Simulation summary

Calculations on monoclinic Sn7C (Cm, monoclinic) with DFT-LDA yield a cell volume per atom of 28 Å³/atom.
Calculations on orthorhombic GaCuV2 (Pmmm, orthorhombic) with r2SCAN meta-GGA yield a cell volume per atom of 13 Å³/atom.
With optPBE-vdW, we obtain for rhombohedral RuBaF6 (R-3m, rhombohedral) a cell volume per atom of 15 Å³/atom.
Calculations on orthorhombic Ga2S2Se (Imm2, orthorhombic) with DFT-LDA yield a cell volume per atom of 22 Å³/atom.
With HSE06 hybrid DFT, we obtain for monoclinic Ag5Pt (P2/m, monoclinic) a cell volume per atom of 17 Å³/atom.
With r2SCAN meta-GGA, we obtain for rhombohedral Sn2Si7C (R3m, rhombohedral) ((0001) biaxial strain, ε = +1.5%) a cell volume per atom of 21 Å³/atom.
Calculations on Hg7S4Te3 (R3m) with r2SCAN meta-GGA yield a cell volume per atom of 30 Å³/atom.
With DFT (PBEsol), we obtain for orthorhombic Cu2Pt3Ge (Cmmm, orthorhombic) a cell volume per atom of 14 Å³/atom.